First-principles data

Q: What does revTPSS give for AlPO4 (space group I-4)?
A: The computed min. direct gap is 6.230 eV.

Task: estimate the HSE03 result for trigonal PbCdS$_{2}$ (space group P3m1).
Answer: computed min. direct gap 2.462 eV